{"compound": "Zr5TiZn6", "space_group": "Cmmm", "system": "(010) facet, t_film = 20.7 Å", "method": "HSE06", "work function φ [eV]": 4.0}
{"compound": "plutonium monosilicide", "space_group": "Pnma", "system": "(001) facet, t_film = 11.2 Å", "method": "PBEsol", "work function φ [eV]": 3.5}
{"compound": "Ba3AuAg3", "space_group": "C2/m", "system": "(100) facet, t_film = 11.2 Å", "method": "r²SCAN+SOC", "work function φ [eV]": 2.4}
{"compound": "Nb2Cu", "space_group": "I4/mcm", "system": "(101) facet, t_film = 7.6 Å", "method": "v2-sregTM", "work function φ [eV]": 4.2}